GGA-PBE predicts that TiVCo2Si2 (Pmc2_1) (under uniaxial strain of -1.2% in the [001] direction) has a DOS within ~0.4 eV of E_F of 0.791 states/eV per atom, a strain energy E_s of 1.381 meV/atom and a σ_uniaxial (tensile > 0) of -2.820 GPa. RPBE predicts that Pt2NiAg2Cu7 (Pmm2) (+2% (001) biaxial strain) has a DOS within ~0.4 eV of E_F of 0.444 states/eV per atom. PW91 predicts that Co2Ni3Si10 (I4/mmm) has a DOS within ~0.4 eV of E_F of 0.180 states/eV per atom. GGA-PBEsol predicts that ordered MoSi0.5Ge1.5 (Pm) has a DOS within ~0.4 eV of E_F of 0.134 states/eV per atom. r²SCAN predicts that Ag5Pb2O6 (P-31m) (under +4.5% shear between [0001] and [11-20]) has a DOS within ~0.4 eV of E_F of 0.097 states/eV per atom, a strain energy E_s of 0.891 meV/atom and a shear stress τ of 0.409 GPa. r²SCAN predicts that MnFe2Co4Ni5 (Pmmm) has a DOS within ~0.4 eV of E_F of 0.677 states/eV per atom, a spin polarisation in the vicinity of the Fermi level of -52.63 % and a largest on-site spin moment of 3.203 Bohr magnetons. GGA-PBE gives InGa5NAs5 (P3m1) a DOS within ~0.4 eV of E_F of 0.088 states/eV per atom. PBE+D3(BJ) gives Mo3VS8 (P-6m2) (-3% (0001) biaxial strain) a DOS within ~0.4 eV of E_F of 0.190 states/eV per atom, a spin polarisation in the vicinity of the Fermi level of -12.15 %, a largest on-site spin moment of 0.576 Bohr magnetons, a strain energy E_s of 27.75 meV/atom and an average of the two in-plane principal stresses (tension taken as positive) of -8.934 GPa. PBE+D3(BJ) predicts that TaWMo2Se8 (Cm) (+2.25% uniaxial strain along [001]) (remark: doubtful) has a DOS within ~0.4 eV of E_F of 0.266 states/eV per atom. GGA-PBE gives Mn2NiPd (Pmmm) (at the lattice parameters of Mn2PtPd) a DOS within ~0.4 eV of E_F of 0.635 states/eV per atom and a largest on-site spin moment of 3.690 Bohr magnetons. GGA-PBEsol gives silver aluminum selenide (Pm) (remark: doubtful: the average over energy may be far from the value at the Fermi level itself, and can even change the other way) a DOS within ~0.4 eV of E_F of 0.393 states/eV per atom. GGA-PBEsol gives W2TiReS8 (P3m1) (remark: doubtful) a DOS within ~0.4 eV of E_F of 0.302 states/eV per atom and a spin polarisation in the vicinity of the Fermi level of 11.43 %. GGA-PBEsol predicts that Mg2HgZnO4 (P4mm) (P4mm-ordered, unlike-pair fraction 57%) (remark: doubtful) has a DOS within ~0.4 eV of E_F of 0.054 states/eV per atom. GGA-PBEsol gives Pd4B3 (C2/c) a DOS within ~0.4 eV of E_F of 0.320 states/eV per atom. GGA-PBEsol predicts that Cu2Mn3VO8 (R-3m) has a DOS within ~0.4 eV of E_F of 0.543 states/eV per atom, a spin polarisation in the vicinity of the Fermi level of 1.61 % and a largest on-site spin moment of 2.519 Bohr magnetons. r²SCAN+rVV10 predicts that HfZrV2S8 (P2/m) (no spin) (remark: doubtful) has a DOS within ~0.4 eV of E_F of 0.547 states/eV per atom.